Computed values

| Compound | Symmetry | Functional | Energy at which direct absorption first reaches 1 per micrometre [eV] | Calculated offset of the absorption onset above the band gap [eV] | Energy at which direct absorption first reaches 10 per micrometre [eV] | Direct absorption coefficient at 589 nm [per μm] | Theoretical maximum power conversion efficiency of a 0.5 μm thick solar cell from direct absorption [%] |
|---|---|---|---|---|---|---|---|
| Li3Y(BO3)2 | P21/c | r2SCAN shifted to the HSE06 gap | 7.63 | 0.65 | 8.18 | 0.00 | 0.0 |
| K5NbO5 (potassium niobium oxide) | C2/c | r2SCAN shifted to the HSE06 gap | 4.35 | 0.17 | 5.33 | 0.00 | 0.0 |
| Ba2TeSe | R3m | r2SCAN+rVV10 shifted to the HSE06 gap | 2.97 | 0.29 | 3.16 | 0.00 | 4.3 |
| NaAcO2 (sodium actinium oxide) | I41/amd | r2SCAN shifted to the HSE06 gap | 4.13 | 0.56 | 5.37 | 0.00 | 0.4 |
| K4V2O5S2 | C2/m | r2SCAN shifted to the HSE06 gap | 2.99 | 0.20 | 3.28 | 0.00 | 4.4 |
| CuScCl4 (copper scandium chloride) | C2/c | r2SCAN+rVV10 shifted to the HSE06 gap | 3.46 | 0.24 | 3.51 | 0.00 | 1.4 |
| celsian-type BaAl2Ge2O8 | - | r2SCAN shifted to the HSE06 gap | 6.42 | 0.49 | 7.04 | 0.00 | 0.0 |
| K4Fe2O5 (potassium iron oxide) | P21/c | r2SCAN+U shifted to the HSE06 gap | 4.41 | 0.14 | 4.50 | 0.00 | 0.0 |
| scheelite-type hafnium silicate | I41/a | r2SCAN shifted to the HSE06 gap | 6.89 | 0.16 | 6.93 | 0.00 | 0.0 |
| Ba2CuZnMn2F14 | C2/c | r2SCAN+U shifted to the HSE06 gap | 3.74 | 0.01 | 4.25 | 0.00 | 0.4 |
| BaLaAuO3 (barium lanthanum gold oxide) | Cmcm | r2SCAN shifted to the HSE06 gap | 3.79 | 0.27 | 4.29 | 0.00 | 0.3 |
| Cs2KU2O7 (cesium potassium uranium oxide) | Cmcm | r2SCAN+U shifted to the HSE06 gap | 4.35 | 1.51 | 4.61 | 0.00 | 0.3 |
| C12H8Br2O4S2 | C2/c | r2SCAN+rVV10 shifted to the HSE06 gap | 3.12 | 0.38 | 3.14 | 0.00 | 2.5 |
| Fr3H2I | P-3m1 | r2SCAN+rVV10 shifted to the HSE06 gap | 3.42 | 0.16 | 3.91 | 0.00 | 1.7 |
| Mg5(CO3)4(OH)2·4H2O | P21/c | r2SCAN+rVV10 shifted to the HSE06 gap | 7.50 | 0.96 | 8.32 | 0.00 | 0.0 |
| Tl3BrF2 | P21/m | r2SCAN+rVV10 shifted to the HSE06 gap | 3.78 | 0.14 | 3.92 | 0.00 | 0.4 |